DFT results

AlN2Ta2V [P4/nmm] was studied in HSE03, where its calculated energy gap equals 0.00 eV.

Within LDA (VWN)+SOC, Ta2NbPt [P4/mmm] is found to have a DOS near E_F (about ±0.2 eV) of 0.906 states/eV per atom and a Fermi-surface average of v_F of 3.320 10⁵ m/s.